{"formula": "PbSi2N4", "sg": "Imma", "xc": "MACE-MPA-0+D3(BJ) (machine-learned potential)", "lowest optical phonon frequency at Γ (imaginary shown as negative) [1/cm]": 80.02}